ωB97M-V/SMD//B3LYP-D4 with no outer waters run on [NiF₄(H₂O)₂]− in water, octahedral, doublet finished: lowest Wiberg bond order from Ni to F = 0.37, highest Wiberg bond order from Ni to F = 0.38, Wiberg bond order from Ni to water = 0.16